DFT results

[DFT-PBEsol] Sc2HfIr3 (P2/m): cell volume per atom = 16.5 A^3/atom
[DFT-r2SCAN] half-Heusler TiCoAs: cell volume per atom = 14.4 A^3/atom
[HISS] GaRh3 (I4/mmm): cell volume per atom = 13.5 A^3/atom
[DFT-r2SCAN] AuSbSe2 (R-3m): cell volume per atom = 23.1 A^3/atom
[DFT-r2SCAN] HfTi2Zn (P4/mmm): cell volume per atom = 17.3 A^3/atom
[r2SCAN+D3(BJ)-ATM] Ba2SrAl2MoO9 (P-3m1): cell volume per atom = 11.9 A^3/atom
[SevenNet-l3i5 (machine-learned potential)] In3B3As2Sb4 (P3m1): cell volume per atom = 22.8 A^3/atom
[DFT-r2SCAN] RbLi2YCl6 (R-3), P = 6 GPa: cell volume per atom = 23.5 A^3/atom